DFT results

| crystal | symmetry | method | remark | highest optical phonon frequency at Γ [cm-1] |
|---|---|---|---|---|
| AlCuAg | C2/m | PET-OMat-S (machine-learned potential) | without LO-TO splitting | 320 |
| TiHfC | Cmmm | DFT (PBE) | without LO-TO splitting | 643 |